Crystal & Space group & Theory & Remark & Magnetic moment per atom [μB/atom] \\
\hline
Rb2Al2Si3O10 & Fdd2 & r2SCAN meta-GGA & - & 0.00 \\
RaNi2Si2 & Cmcm & r2SCAN+rVV10 & - & 0.00 \\
PrSmThAl4 & Imm2 & r2SCAN meta-GGA & 4f moments left out & 0.18 \\
RbMg(CO3)F & P-62m & r2SCAN meta-GGA & - & 0.00 \\
Ga2SnO4Cl2 & C2/m & r2SCAN+rVV10 & - & 0.00 \\
Zn(OH)F & Pnma & r2SCAN+rVV10 & - & 0.00 \\
wurtzite CuI & - & r2SCAN meta-GGA & - & 0.00 \\
Na2LiLaV2O8 & P-3m1 & r2SCAN meta-GGA & - & 0.00 \\
A15 Mo3Al & Pm-3n & r2SCAN meta-GGA & - & 0.00 \\
Ga2SbP & I-42d & r2SCAN+rVV10 & - & 0.00 \\
ScS2 & P-3m1 & DFT (PBE) & - & 0.00 \\
Y2O2Se & P-3m1 & r2SCAN meta-GGA & - & 0.00 \\
laurionite-type Sr(OH)I & - & r2SCAN+rVV10 & - & 0.00 \\
PaSn2O4Cl & P4/mmm & r2SCAN meta-GGA & - & 0.00 \\
PdPtSi & Pnma & r2SCAN meta-GGA & - & 0.00 \\
RhCu2Be2 & Cmmm & r2SCAN meta-GGA & - & 0.00 \\